Calculated properties

1. CuAg3Mo2Te8 (F222): HSE theoretical band gap 0.46 eV
2. Ni2CuAl2 (P3m1), (11-20) surface, t_film = 7.9 Å: HSE theoretical band gap 0.00 eV